First-principles data

Pb2CdS2Se in P3m1 was studied in LDA (remark: doubtful), where its electron effective mass equals 0.24 mₑ.
Within AM05, Ta3Mn in Cmmm is found to have an electronic density of states near the Fermi level (within about 0.2 eV) of 0.881 states/eV per atom and a mean Fermi velocity ⟨vF⟩ of 4.306 10⁵ m/s.
Within QSGW, Sr2HfS4 in Pbam (+1% uniaxial strain along [010]) is found to have a calculated electronic band gap of 3.11 eV.
Within r2SCAN, ZnCdAl3GaO8 in P-1 (remark: doubtful) is found to have a hole effective mass mh* harmonically averaged over directions of 1.347 mₑ.
Ta2TiSi2C5 in P3m1 (-4.5% (11-20) biaxial strain) was studied in PET-OMAD-S (machine-learned potential), where its strain energy equals 58.45 meV atom⁻¹ and its mean in-plane stress σ∥ (positive = tensile) equals -16.39 GPa.
Mg2Pt3As in R-3m was studied in SevenNet-0 (machine-learned potential), where its E_form equals -0.62 eV per atom.
YZrIn in I4mm was studied in PBEsol, where its softest optical mode frequency at q = 0 (negative if unstable) equals 119.0 cm-1, its e-ph resistivity at room temperature (I ∥ ab) equals 34.01 μΩ·cm, its c-axis electron-phonon resistivity at room temperature equals 70.42 μΩ·cm, its electron-phonon coupling constant λ equals 0.472 and its electron MFP at room temperature equals 4.145 nm.
CdI2-type hafnium diselenide was studied in r²SCAN+D3(BJ), where its lattice parameter a equals 3.752 Å, its lattice parameter c equals 6.206 Å, its density equals 7.383 g cm⁻³, its average nearest-neighbor distance equals 2.667 Å and its mean bond length at the Se site for 3-fold coordination equals 2.667 Å. In the lab, it shows a = 3.747 Å and a density of 7.46 g/cm³.
Within PBEsol, ScAgO2 in P63/mmc (-1% biaxial strain in the (0001) plane) is found to have an electron effective mass of 0.57 mₑ.
Within SevenNet-0 (machine-learned potential), Ba2Al3Ge in P-6m2 is found to have an E_form of -0.37 eV per atom.
Cd7S5Te2 in R3m was studied in PET-MAD-S 1.6 (machine-learned potential), where its incompressibility equals 52 GPa.
ZnSiPSb in Cc was studied in r2SCAN, where its mean bond length at the Sb site for 4-fold coordination equals 2.599 Å.